DD-RSH-CAM gives beryllium substituting for aluminum in ordered AlSb0.5As0.5 (P-4m2, #115) (an ordered alloy) a nearest-neighbor Be-As distance (charge state 0) of 2.30 Å, a Δr(Be) from the lattice site, q = 0 of 0.11 Å, a nearest-neighbor Be-As distance (charge state -1) of 2.34 Å and a Δr(Be) from the lattice site, q = -1 of 0.00 Å.